Simulation summary

With r2SCAN+rVV10, we obtain for (H₃O)(HF)₃F (space group P-1) a principal EFG component V_zz at the O site of -13.7 ×10²¹ V/m², an EFG asymmetry (O) of 0.11, a modulus of the oxygen nuclear quadrupole coupling e²Qq/h of 8.46 MHz and a highest-frequency O NQR line of 2.53 MHz.

With r2SCAN, we obtain for La₂SiO₄(CO₃) (space group P-1) a density-of-states mass of conduction electrons of 12 m0, an effective density of states for electrons at T = 300 K of 1.1e+21 cm⁻³, an energy separation between the two lowest conduction bands of 0.02 eV, a m_h of 2.8 m0, a hole density-of-states effective mass of 3.1 m0 and a N_v at 300 K of 1.4e+20 cm⁻³.

Calculations on Li3Fe2TiO6 (space group P-1) with r2SCAN+U yield a hole eff. mass (22° from ab-plane normal) of 38 m0.

With r2SCAN+rVV10, we obtain for LaPdSb (space group P6₃mc) an ε″ (interband, 3 eV) of 12 and an ε″ (interband, 5 eV) of 8.6.

With r2SCAN, we obtain for La3Mg3Pd2Pt (space group P-62m) a modulus of the magnesium nuclear quadrupole coupling e²Qq/h of 4.37 MHz, a highest-frequency Mg NQR line of 1.30 MHz, a principal EFG component V_zz at the Pd site of 9.98 ×10²¹ V/m², an EFG asymmetry (Pd) of 0.00, a modulus of the palladium nuclear quadrupole coupling e²Qq/h of 159 MHz and a highest-frequency Pd NQR line of 47.8 MHz.

With r2SCAN, we obtain for RbYP₄O₁₂ (space group P2₁/c) an O 2p electron count per atom (filled states) of 5.0 and an O 2p-band center vs. VBM (occupied states) of -2.63 eV.

Calculations on NiCoCrO₄ (space group P4₁22) with r2SCAN+U yield a density-of-states mass of conduction electrons of 4.7 m0, an effective density of states for electrons at T = 300 K of 2.5e+20 cm⁻³, an energy offset of the next same-spin conduction band of 0.00 eV, a separation between E_c↑ and E_c↓ of 2.67 eV, a m_h of 2.4 m0 and a hole density-of-states effective mass of 1.5 m0.

With r2SCAN+rVV10, we obtain for BaAl₂Se₂S₂ (space group Cccm) a closest Al–S contact distance of 2.25 angstrom, a closest Al–Se contact distance of 2.40 angstrom and a closest Ba–S contact distance of 3.31 angstrom.

Calculations on Ag₆SiO₄(SeO₄) (space group I4₁/amd) with r2SCAN yield a reflectivity at 450 nm of 19 %, a reflectivity at 550 nm of 20 %, a reflectivity at 633 nm of 18 % and a reflectivity at 650 nm of 18 %.

With r2SCAN, we obtain for K₂LiNpS₄ (space group P2/m) a density-of-states mass of conduction electrons of 7.5 m0, an effective density of states for electrons at T = 300 K of 5.1e+20 cm⁻³, an energy offset of the next same-spin conduction band of 0.01 eV, a m_h of 3.2 m0, a hole density-of-states effective mass of 6.3 m0 and a N_v at 300 K of 4e+20 cm⁻³.

With r2SCAN, we obtain for AgMnZrS4 (space group Imma) an Ag 4d electron count per atom (filled states) of 9.7, an Ag 4d-band center vs. VBM (occupied states) of -3.45 eV, a Mn 3d electron count per atom (filled states) of 5.2, a Mn 3d-band center vs. VBM (occupied states) of -3.33 eV, a Zr 4d electron count per atom (filled states) of 2.5 and a S 3p electron count per atom (filled states) of 4.8.

Calculations on Ni₇AlAs₂Te₂ (space group I4/mmm) with r2SCAN yield a N(E_F) of 0.32 per eV per atom.